Calculations on the Hg_{Ga} defect in InGaZnO₄ (P2/m, No. 10) (Ga and Zn ordered in rows, charge 0, spin 1/2, about Cs symmetry, nucleus: Hg with 5 O at 2.09 to 2.21 Å, part of the defect, 2.18 Å from the atom with the most spin) with PBEsol on HSE06 geometries (remark: the isotropic part lacks core polarization) yield an isotropic ¹⁹⁹Hg hyperfine coupling a of -663 MHz and an axial ¹⁹⁹Hg hyperfine coupling b (A∥ = a + 2b) of 115 MHz.